compound, case, theory, result
bare (100)-oriented silicon surface with asymmetric dimers in a primitive (2×2) pattern, "O atom (bonded to N, and to Si of the surface) of intact adsorbed Co(CO)3(NO), areal coverage of 0.85 per square nanometer", r2SCAN on r2SCAN+rVV10 geometries, Bader charge of O (ground state) -0.97 e
hydroxylated (1̄11) facet of m-HfO₂ bearing 2.3 terminal and 2.3 bridging OH groups plus 2.3 adsorbed H₂O per nm², surface O atom (bonded to 3 Hf; 1.7 Å below the surface's top heavy atom; one of 6 alike), r2SCAN on r2SCAN+rVV10 geometries, "Bader charge of O (ground state) -1.34 e; Bader charge of O (with the core hole, counting its charge) -0.81 e; range of the initial-state O 1s shifts over the like atoms (highest less lowest) 0.24 eV"